Computed values

Q: What does HSE06 hybrid DFT give for a near-interface O vacancy in interface model 3 of SiO2 on Si(001) (2.7 Å into the amorphous SiO2 from interface 1, at a site bonded to 2 Si) (remark: one site in one model; one charge is only metastable; this method missed its lab check)?
A: The energy of the +1/0 charge transition level above the valence-band maximum of silicon is -3.21 eV, the (+1/0) charge transition level below the CBM of Si is 4.34 eV, the Et − Ev (+1/0), a-SiO2 is 0.38 eV and the E_CBM(a-SiO2) − ε(+1/0) is 7.09 eV.

Task: estimate the HSE06 hybrid DFT result for threefold-coordinated Si atom bonded to two Si and one O, close to the interface of HfO2/SiO2 on Si(001) (0.5 Å into the Si from interface 4, the lower (001) face of Si against SiO2) (remark: one site in one model; this method failed its lab check).
Answer: energy of the +1/0 charge transition level above the valence-band maximum of silicon 0.24 eV, (+1/0) charge transition level below the CBM of Si 0.88 eV, Et − Ev (+1/0), a-HfO2 3.46 eV, E_CBM(a-HfO2) − ε(+1/0) 2.10 eV, Et − Ev (+1/0), a-SiO2 4.02 eV and E_CBM(a-SiO2) − ε(+1/0) 3.46 eV